We ran DFT-r2SCAN on P substituting for Se in PbSnSSe in P21/m (1 in 8) (remark: doubtful) and found that its substitution energy is 1.40 eV. When the Mg_Ir defect in IrGe₄ in No. 152 (1 in 6) is calculated with rev-vdW-DF2 (remark: doubtful: it includes the strain energy of another functional's geometry), the substitution energy is 2.10 eV. When the Bi_Cu defect in Ba₂CuO₃ in No. 71 (1 in 5) is calculated with r²SCAN+D4, the substitution energy is 0.42 eV. When S substituting for O (next to 1 Bi and 2 Ga) in GaBiO4 in Cmmm (1 in 16) is calculated with DFT-r2SCAN (remark: doubtful: two programs disagree under PBEsol), the substitution energy is 3.15 eV. We ran DFT-HSE06 on the Au_Ni defect (12-fold site) in LaNi₆Cu₆ in No. 12 (1 in 12) and found that its substitution energy is -0.47 eV. When Au substituting for Ge in GeI2 in P63mc (1 in 8) is calculated with r²SCAN+rVV10, the substitution energy is 1.31 eV. We ran r²SCAN+D3(BJ)-ATM on the Bi_Se defect (site 2 of 3) in SrPSe₃ in No. 14 (1 in 24) and found that its substitution energy is 2.40 eV. When the S_I defect in ThPbI₆ in No. 163 (1 in 24) is calculated with SevenNet-0 (machine-learned potential), the substitution energy is 0.70 eV. We ran MACE-MPA-0 (machine-learned potential) on Li substituting for As (8-fold site) in NbAs2 in C2/m (1 in 24) and found that its substitution energy is 1.59 eV. We ran DFT-PBEsol on the Cd_Hg defect in HgZn₃S₄ in No. 215 (1 in 4) and found that its substitution energy is -0.90 eV. When the Cd_Al defect in Sc₂Co₃Al in No. 166 (1 in 4) is calculated with BLYP (remark: doubtful: it includes the strain energy of another functional's geometry), the substitution energy is 2.04 eV. When the Ru_Fe defect in L12 Ni₃Fe (1 in 8) is calculated with optB86b-vdW (remark: doubtful: it includes the strain energy of another functional's geometry), the substitution energy is 0.96 eV.